Computed values

a-Al3O3N, reaction Al-N + H2 → Al-H + H-N of one molecule with one Al-N bond, at one 1.89 Å bond picked as typical, with the attacked Al bonded to 1 O and 3 N, and the leaving N to 4 Al at angles of 82°, 88° and 114° to the bond, at the transition state
functional: r2SCAN+rVV10
remark: a learned potential made the glass; other bonds change too; the attacked bond doesn't fully break
d(Al–N) between the attacked and leaving atoms: 1.94 Å
interatomic distance from the attacked Al center to the attacking H of the reacting molecule: 2.31 Å
H(attacking)–H(transferred) distance: 1.10 Å
N···H distance (leaving atom to transferred atom): 1.15 Å